First-principles data

Crystal & Space group & System & Functional & D(E) averaged from about 0.2 eV below to about 0.2 eV above E$_F$ [states/eV per atom] \\
\hline
La$_3$In$_2$Ge(10-10) surface & P-3m1 & d$_{slab}$ = 4.7 Å & r2SCAN & 1.050 \\
C40 tantalum disilicide(11-20) surface & - & d$_{slab}$ = 10.3 Å & HSE06 & 0.318 \\
Sc3AuIn2 & P4/mmm & (101) surface, 12.7 Å film & r2SCAN+SOC & 0.632 \\
PdHg(001) surface & P2$_1$3 & d$_{slab}$ = 7.8 Å & v2-sregTM & 0.375 \\
CaNbO$_3$(11-20) surface & R3c & d$_{slab}$ = 11.1 Å & PBEsol & 0.400 \\
Ir8Cu & I4/mmm & - & HISS & 0.713 \\
SrRh$_2$Sn$_2$(101) surface & I4/mmm & d$_{slab}$ = 12.3 Å & r2SCAN & 0.618 \\
Ir8Pt & I4/mmm & (100) surface, 16.3 Å film & HSE06 & 0.819 \\